Computed values

Q: What does DFT (r2SCAN) give for monoclinic Ca4GeBi [C2/c, No. 15]?
A: The ⟨V_Bader⟩(Ca) is 21.2 Å³, the ⟨V_Bader⟩(Ge) is 45.6 Å³ and the ⟨V_Bader⟩(Bi) is 63.5 Å³.

Task: estimate the r2SCAN+U+rVV10 result for monoclinic FrV2Br6 [C2/m, No. 12].
Answer: V atomic magnetic moment μ(V) 2.26 μ_B